With r2SCAN+rVV10, we obtain for the etch step (*O)SiF3 + CF2(g) → SiF3-CF2-*O (CF2 inserting into the Si-O back bond; once the site has reacted with 2 HF) on amorphous SiO2 with a surface F coverage of 4.1 nm⁻² (reactive Si starting with F, F, F, O neighbours at 1.56, 1.57, 1.57, 1.60 Å, losing its 1.60 Å bond, 1.45 nm² simulation cell) (remark: this method missed its lab check on barriers; one patch of a glass that a learned potential made; one site of one small amorphous model; the surface is metastable, as it has a lower form) an activation barrier (from the adsorbed state) of 0.71 eV, a transition-state energy (relative to the separated reactants) of 0.41 eV, a reverse barrier of 0.97 eV and an overall barrier (largest rise from any state to a later one) of 0.71 eV.